## Ru (ruthenium) (space group P63/mmc, #194), ordered alloy with Sn substituting for 1 of 16 Ru atoms, neutral Ru15Sn cell of symmetry P-6m2, in tension along [0001], other stresses relaxed
DFT (r2SCAN) results
remark: run without spin, though a magnetic state lies lower at the highest stress
E_strain at tensile strain ε = 1%: 2.0 meV per atom
E_strain at tensile strain ε = 2.5%: 12.2 meV per atom
E_strain at tensile strain ε = 5%: 46.3 meV per atom
E_strain at tensile strain ε = 7.5%: 97.6 meV per atom
E_strain at tensile strain ε = 8.8%: 128.0 meV per atom
E_strain at tensile strain ε = 10%: 160.2 meV per atom